DFT results

## Ti$_{6}$Rh$_{7}$Al$_{16}$ [Fm$\bar{3}$m, #225], neutral Al-on-Rh antisite defect (site 1 of 2), 29-atom host supercell
r²SCAN results
average outward displacement of the defect's nearest neighbors: 0.090 Å
largest displacement of a host atom: 0.090 Å